pseudomorphic Ru on monolayer MoS2 by r²SCAN+rVV10 -> lattice mismatch strain with respect to the film's own hcp (0001) (positive for a film in tension) 17.6 %
gaseous CoH2Cl, name: chlorodihydridocobalt by B2GP-PLYP-D3(BJ)//ωB97X-D3(BJ) (remark: not checked against measurements; a ground state's spin is unsure; a species has a lower, rearranged form) -> adiabatic ionization energy (rearranged cation) 7.14 eV, adiabatic electron affinity E_ea 3.01 eV
cobalt diffusion in bulk face-centered cubic copper by RPBE (remark: the same calculation in r2SCAN missed its lab check) -> Q = E_f + E_m (E_f = 0 if no defect must form) 1.84 eV
rutile SnO2 [P42/mnm], vacancy of Sn, charge -3, spin 1/2, about C1 symmetry, nucleus: O with 3 Sn at 2.07 to 2.08 Å, 2.61 Å from the atom with the most spin by DFT-HSE06 -> ¹⁷O A-tensor eigenvalue of smallest magnitude -0.96 MHz, principal component of A(¹⁷O) with the second-largest magnitude -1.69 MHz, ¹⁷O A-tensor eigenvalue of largest magnitude -37.7 MHz, core contribution to the ¹⁷O Fermi contact term 9.87 MHz
amorphous Si3N4 with 4.3 F and 4.3 NH per nm², band of the Si-F stretch of F bonded to Si (the lower in wavenumber of 2 such; 4 modes per cell), 1.2 nm² cell by DFT-PBEsol (remark: not checked against measurements; one small patch, and a learned potential made the glass; less sure, as it couples to atoms that were held) -> IR intensity per cell with the field normal to the surface 51 km/mol
a-InGaZnO (In:Ga:Zn = 2:3:1), O atom (bonded to 3 In and 1 Ga at 2.00 to 2.26 Å), defect-free, quenched sample 1 by HSE06 on r²SCAN geometries (remark: such values missed their lab check; a learned potential made the glass) -> ¹⁷O quadrupole coupling C_Q (eQV_zz/h) -3.87 MHz
the gas-phase reaction VCl3(OH) → VCl3 + OH by a collision-limit estimate on PBE0-D3(BJ) (remark: not checked against measurements) -> log10 of an upper bound on the high-pressure rate constant in s⁻¹ at 200 °C -19.9, log10 of an upper bound on the high-pressure rate constant in s⁻¹ at 300 °C -13.4, log10 of an upper bound on the high-pressure rate constant in s⁻¹ at 400 °C -8.9
*SiHN(CH₃)₂ → *SiN(CH₃)₂ + *H over Mo(321) by RPBE//rev-vdW-DF2 -> energy barrier for the surface reaction from the adsorbed initial state 0.05 eV
AlEt3 adsorbed on Si(100)-(2×1), with one OH and one H on each dimer, and every OH on the same side of the row, coverage 0.85 per nm², intact by r²SCAN+rVV10 (remark: not checked against measurements; counts from the monomer, though the vapour can be largely dimers) -> binding energy to the surface (negative if bound) -1.42 eV
a-InGaZnO₄ obtained at a quenching rate of 270 K ps⁻¹, O atom (bonded to 2 In and 2 Zn; 3.78 Å from the defect) at an O vacancy (charge 0; the missing O was bonded to 1 In, 1 Ga and 2 Zn; nearest metals Ga at 1.5 Å, In at 1.9 Å, Zn at 2.2 Å, Zn at 2.5 Å and In at 3.5 Å) by DFT-r2SCAN (remark: not checked against measurements; a learned potential made the glass; with the core hole its sign may differ) -> ΔE_B(O 1s, initial state) with respect to the pristine-film O average 0.11 eV, O 1s binding energy shift in the initial-state approximation, relative to the same atom without the defect -0.03 eV
the reactant complex of the gas-phase ligand exchange NbCl5 + SiH(CH3)3 → NbHCl4 + SiCl(CH3)3, singlet by PW6B95-D3(BJ)//ωB97X-D3(BJ) (remark: not checked against measurements) -> enthalpy relative to the separated reactants at 298 K -46.6 kJ/mol
nitrided-SiO₂/Si(110), Si dangling bond (backed by three Si, a centre of the Pb family) near the interface, 0.8 Å into the Si from interface 1 by DFT-HSE06 (remark: one site in one model) -> total spin moment in charge state 0 1 μ_B, nearest-neighbor distance of the Si atom, to Si, charge state 0 2.321 Å, Q(Si) from IAO analysis, charge state 0 -0.10 e, maximum Hirshfeld spin moment on a single atom (Si), charge state 0 0.57 μ_B
(20-21)[1-210] symmetric tilt grain boundary in AlB2-type TiB2 by PBEsol + Landauer transport (remark: the same calculation in r2SCAN missed its lab check on pure metals' clean boundaries) -> specific resistance 5.15 fΩ m², mean electron reflectivity 63.6 %, Landauer conductance per unit area 0.1234 ×10¹⁵ S/m²
reaction Ni(dmap)* → Ni* + dmap* on Ni/Si-terminated NiSi(111), dmap: 1-dimethylamino-2-propoxide by r²SCAN+rVV10//rev-vdW-DF2 (remark: the same calculation in rev-vdW-DF2 missed its lab check) -> energy barrier for the surface reaction from the adsorbed initial state 1.18 eV
a-HfO₂/a-SiO₂ interface with a nearby oxygen vacancy, 0.8 Å into the amorphous SiO2 from interface 1, total charge 0, reaction: the O vacancy + H2 → 2 H on its cations by RPBE + transition-state theory with a kT/h prefactor (remark: one path at one site in one model; the bonds that change differ from those named; may include a change elsewhere in the stack; not checked against measurements) -> log10 of the ZPE-corrected forward rate constant in s⁻¹ at 125 °C -22.3, log10 of the ZPE-corrected forward rate constant in s⁻¹ at 400 °C -7.7, log10 k_r (s⁻¹, ZPE-corrected, T = 125 °C) -11.1, log10 k_r (s⁻¹, ZPE-corrected, T = 400 °C) -1.1
CHCH(O)CHC + O → CCHCH(C)O + OH reaction with all species adsorbed on Ir(111) by rev-vdW-DF2 (remark: a much lower path may exist) -> carbon-hydrogen distance in the activated complex (bond being broken) 1.32 Å, d(H–O) at the transition state for the incipient bond 1.28 Å, ν_imag of the transition state (magnitude, slab frozen) 1387 cm-1, net atomic Bader charges summed over the adsorbate in the transition state -1.38 e, zero-point energy correction to the forward activation energy -0.15 eV